Compound & Space group & System & Theory & Remark & Softest optical mode frequency at q = 0 (negative if unstable) [cm^-1] \\
\hline
CrVTiN$_{3}$ & P3m1 & - & SevenNet-0 (machine-learned potential) & doubtful: it relaxed to a cell whose proportions differ from the given one's by over 8% & -32.18 \\
L21 InMnNi$_{2}$ & - & - & PBEsol & - & 157.3 \\
BeLiAs & P4/nmm & ε_[100] = -1%, uniaxial & PET-OMat-S (machine-learned potential) & - & 119.8 \\
YPt2InBi & P4/nmm & - & PBEsol & - & -44.73 \\
AgMo & Cmmm & -2% biaxial strain parallel to (100) & MACE-MPA-0 (machine-learned potential) & - & 93.84 \\
GaIn$_{2}$P$_{2}$As & Imm2 & - & PET-OMAD-S (machine-learned potential) & - & 57.06 \\
Ge$_{5}$Si$_{3}$ & P3m1 & - & GFN1-xTB (tight binding) & - & 45.44 \\
CdZn2P2 & P-42m & - & PET-OMat-S (machine-learned potential) & - & -40.55 \\
GaTlSeTe & P$\bar{6}$m2 & - & PBE+D3(BJ) & - & 18.22 \\
Cd2SSe & P3m1 & - & PET-OMat-S (machine-learned potential) & - & 39.47 \\
PbPdAu$_{2}$O$_{4}$ & I$\bar{4}$m2 & - & SevenNet-0 (machine-learned potential) & - & -219.7 \\
Sn$_{2}$Co$_{3}$Ag$_{3}$ & R3m & - & SevenNet-l3i5 (machine-learned potential) & - & 45.22 \\